Q: What does DFT-HSE06 give for the P_O defect in monoclinic HfO2 (charge +2, spin 1/2, on the O site with 3 Hf at a mean 2.08 Å, about C1 symmetry, nucleus: O with 3 Hf at 2.03 to 2.14 Å, 2.66 Å from the atom with the most spin) (remark: this charge is never the stable one)?
A: The isotropic ¹⁷O hyperfine coupling a is -13.0 MHz, the axial ¹⁷O hyperfine coupling b (A∥ = a + 2b) is -5.99 MHz, the quadrupole coupling eQVzz/h of ¹⁷O is -0.80 MHz, the field-gradient asymmetry η is 0.76, the net spin on the atom (in its Voronoi cell) is 0.038 electrons and the net s spin on the atom (in its PAW sphere) is 0.002 electrons.

Task: estimate the PBEsol on HSE06 geometries result for the Ge_Si-C_O associate in α-quartz SiO2 in P3_221, #154 (charge 0, spin 1, about C1 symmetry, nucleus: O with 2 Si at 1.61 to 1.62 Å, 2.78 Å from the atom with the most spin).
Answer: isotropic ¹⁷O hyperfine coupling a -1.23 MHz, axial ¹⁷O hyperfine coupling b (A∥ = a + 2b) -2.70 MHz, quadrupole coupling eQVzz/h of ¹⁷O -4.86 MHz and net spin on the atom (in its Voronoi cell) 0.038 electrons